Computed values

Q: What does DD-PBE0 on HSE06 geometries give for Li on Mg's site in MgO (Fm-3m) (charge 0, spin 1/2, about C4v symmetry, nucleus: Mg with 6 O at 2.06 to 2.14 Å, 2.14 Å from the atom with the most spin, mean of 4 alike) (remark: HSE06, which gave the structure, may spread the hole too far)?
A: The ²⁵Mg quadrupolar coupling constant CQ is 3.61 MHz and the Voronoi atomic spin population ρ is -0.006 electrons.